At the RPBE//rev-vdW-DF2 level, the reaction RhCl(CO)* → Rh(CO)* + Cl* on Rh(100) shows an activation barrier relative to the adsorbed reactant of 0.31 eV.
At the r²SCAN+rVV10//rev-vdW-DF2 level, HCOOH* → CHOH* + O* on Cp-precovered Ir(111) (1.9 Cp/nm²) (slab area 1.61 × 10⁻¹⁴ cm² per cell) (remark: the same calculation in rev-vdW-DF2 missed its lab check on clean surfaces' barriers; the layer has a lower arrangement that the search missed) shows an activation barrier relative to the adsorbed reactant of 0.79 eV and an Ea of the reverse step, with the products adsorbed apart as the reference of 0.69 eV.